Computed values

compound	space group	case	theory	result
tetragonal intermetallic Pt2CuAl	P4/mmm	+2.4% uniaxial strain parallel to [001]	PBEsol	DOS within ~0.2 eV of EF 0.210 states/eV per atom; elastic strain energy 3.382 meV/atom; uniaxial tensile stress (negative in compression) 3.498 GPa
ε-TaN	P-62m	under biaxial strain of +1.5% in the (10-10) plane	r2SCAN	DOS within ~0.2 eV of EF 0.090 states/eV per atom; elastic strain energy 10.12 meV/atom; mean biaxial stress (tension positive) 9.470 GPa